DFT results

* Fe₃SnSi₂ (P6/mmm, #191): DFT (r2SCAN) E_form -0.05 eV per atom
* MgSiAsP (Cc, #9): r2SCAN+rVV10 atomic volume 21.9 A^3/atom
* NaZnAs (P4/nmm, #129): r2SCAN+rVV10 magnetization M 0.00 μB per atom
* Zr23S32 (P1): DFT (r2SCAN) calculated density 4.65 g cm⁻³, energy relative to competing phases 58 meV atom⁻¹, cohesive energy per atom 5.91 eV per atom, density of states at the Fermi level 0.29 per eV per atom
* LaAg₃Ni₄O₁₂ (Im3̄, #204): r2SCAN+DMFT at 600 K, paramagnetic maximum root-mean-square z component of the instantaneous local moment in DMFT 1.35 Bohr magnetons, largest long-lived local moment of the paramagnet along a single axis from dynamical mean-field theory 0.58 Bohr magnetons, DMFT bandgap Eg in the PM phase 0.0 eV
* Hg3ZnTe4 (I-42m): DFT (r2SCAN) rigidity modulus 16 GPa, Young modulus 43 GPa
* NaAu₄F₅ (I4/m, #87): r2SCAN+rVV10 atomic volume 14.1 A^3/atom
* RaCd₂P₂ (P3̄m1, #164): AFQMC on cohesion (against r2SCAN+rVV10) cohesive energy correction ΔE_coh from AFQMC -0.15 eV per atom
* L12 Mn₃Ir (Pm3̄m, #221): DFT (r2SCAN) max. atomic moment 3.74 Bohr magnetons, μ0M 0.78 T, abs((N_↑ − N_↓)/(N_↑ + N_↓)) at EF 37 %, energy of the lowest non-ferromagnetic order relative to the ferromagnetic state -399 meV per magnetic atom; vs experiment: ordered moment = 2.6 μB (L12 (AuCu3 type), for Mn)
* Ti6MoCo5 (P4/mmm): DFT (r2SCAN) (remark: the magnetic order is undecided) magnetization M 0.32 μB per atom
* Fe₆Al₂B (Fm3̄m, #225): DFT (r2SCAN) max. atomic moment 2.43 Bohr magnetons, μ0M 1.59 T, abs((N_↑ − N_↓)/(N_↑ + N_↓)) at EF 62 %, energy of the lowest non-ferromagnetic order relative to the ferromagnetic state 103 meV per magnetic atom
* YFeCo (Imma, #74): DFT (r2SCAN) atomic volume 16.1 A^3/atom